First-principles data

* perovskite SrZrO3 with 1 Mg for Sr in 8 formula units, stress-free, space group Pm, pseudocubic axes a ≤ b ≤ c: DFT (LDA) (remark: the same calculation in r2SCAN+rVV10 missed its lab check) soft-mode frequency ωs in the a direction 99 cm^-1, wavenumber of the soft transverse optical phonon polarised along b 217 cm^-1, soft phonon frequency for polarization along c 229 cm^-1, fraction of the a-axis ionic permittivity due to the soft mode 0.12, fractional soft-mode contribution to ε_ion along b 0.28, fractional soft-mode contribution to ε_ion along c 0.12
* layered Ruddlesden-Popper perovskite Sr4Hf3O10, P21/c film, (001) orientation, biaxial strain of 0%, a ≤ b along the ideal Ruddlesden-Popper axes: r²SCAN+rVV10 (remark: this method missed its lab check; the Ruddlesden-Popper cell can't hold tilts that may lower it; r2SCAN+rVV10 missed a lab check of how strain shifts anatase's soft mode) soft-mode frequency ωs in the a direction 130 cm^-1, wavenumber of the soft transverse optical phonon polarised along b 130 cm^-1, soft phonon frequency for polarization along c 147 cm^-1, fraction of the a-axis ionic permittivity due to the soft mode 0.12, fractional soft-mode contribution to ε_ion along b 0.12, fractional soft-mode contribution to ε_ion along c 0.17
* perovskite SrTiO3 with 4 Ba for Sr and 4 Zr for Ti in 8 formula units, one quasi-random cell, stress-free, space group P1, pseudocubic axes a ≤ b ≤ c: r²SCAN+rVV10 (remark: this method missed its lab check; the cell is polar, so this may be a frozen ferroelectric's response; omits the quantum motion that keeps real SrTiO3 non-polar) soft-mode frequency ωs in the a direction 65 cm^-1, wavenumber of the soft transverse optical phonon polarised along b 114 cm^-1, soft phonon frequency for polarization along c 185 cm^-1, fraction of the a-axis ionic permittivity due to the soft mode 0.12, fractional soft-mode contribution to ε_ion along b 0.18, fractional soft-mode contribution to ε_ion along c 0.21
* rock-salt SrO supercell with 1 of its 16 Sr atoms replaced by Mg, R3m, cell relaxed at zero pressure, pseudocubic frame with a ≤ b ≤ c: DFT (LDA) (remark: the same calculation in r2SCAN+rVV10 missed its lab check) soft-mode frequency ωs in the a direction 210 cm^-1, wavenumber of the soft transverse optical phonon polarised along b 210 cm^-1, soft phonon frequency for polarization along c 210 cm^-1, fraction of the a-axis ionic permittivity due to the soft mode 0.14, fractional soft-mode contribution to ε_ion along b 0.14, fractional soft-mode contribution to ε_ion along c 0.14
* rutile-type TiO2 with 1 Be and 1 W substituted on the Ti sublattice per 16-formula-unit cell, most stable ordering identified (P1), optimized at zero stress, undistorted rutile axes labeled so that a ≤ b: r²SCAN+rVV10 (remark: this method missed its lab check; the rutile cell is partly reconstructed; the rutile cell can't hold a distortion that may lower it; the cell is polar, so this may be a frozen ferroelectric's response; undoped rutile TiO2 comes out much too soft) soft-mode frequency ωs in the a direction 170 cm^-1, wavenumber of the soft transverse optical phonon polarised along b 160 cm^-1, soft phonon frequency for polarization along c 79 cm^-1, fraction of the a-axis ionic permittivity due to the soft mode 0.46, fractional soft-mode contribution to ε_ion along b 0.31, fractional soft-mode contribution to ε_ion along c 0.35